Computed values

r2SCAN+rVV10 run on orthorhombic perovskite BaTiO₃(100)/IrP₃(100) finished: work of separation = 1.19 J/m2, d_min (film–substrate) = 1.59 Å, interfacial dipole = -3.58 eV
r2SCAN+rVV10 run on Ti(0001) on HfSi(210) (remark: this method failed its lab check) finished: work of separation = 3.69 J/m2, interfacial work of adhesion (bounded above by 2γ of the metal) = 3.69 J/m2, Young–Dupré contact angle = 58 deg
DFT-HSE06 run on W-for-Ti substitution at the C49-TiSi₂(131)//Si(111) interface, 1.3×10¹⁴ per cm² (remark: an idealized interface; the same calculation in r2SCAN failed its lab check) finished: substitutional site energy on the Ti site in the first atomic layer of C49-TiSi₂, relative to the main interface site = 0.00 eV, energy cost of moving the impurity from the main interface site to a substitutional Ti site in the bulk of C49-TiSi₂ = 1.26 eV
r2SCAN+rVV10 with HSE06 band edges run on RaF₂(111)/CdAs₂(100) finished: valence band offset ΔEv (positive if lower in CdAs₂) = -3.14 eV, conduction band offset ΔEc (positive if lower in CdAs₂) = 3.76 eV
DFT-r2SCAN run on InGaAs₂(110)/ScSi interface finished: specific interfacial energy = 0.13 J/m2
r2SCAN+rVV10 run on Al₃Sc(111) on VN(110) finished: interlayer distance at the interface = 1.57 Å
DFT-r2SCAN run on YZr in contact with SiO₂ (remark: a learned potential made the glass) finished: effective work function = 3.130 eV, Φm,vac (separated metal slab) = 2.794 eV, unrelaxed W_sep = 2.597 J/m2
r2SCAN with HSE06 band edges run on CdS(0001)/Gd interface (remark: this method failed a lab check: a barrier's change between two contacts on one III–V crystal; this method failed a lab check: a barrier's change between two nitrides or other such compounds on Si or Ge; 4f levels left out) finished: Schottky barrier to the conduction band = -0.20 eV, Schottky barrier to the valence band = 2.36 eV